- CsK2IrO2 [Pnnm, orthorhombic]: r²SCAN+rVV10 magnetic moment 0.00 μB per atom
- Ta2CrRu [P4/mmm, tetragonal]: r2SCAN DOS at EF with SOC 0.27 per eV per atom, cohesive energy with SOC 6.45 eV/atom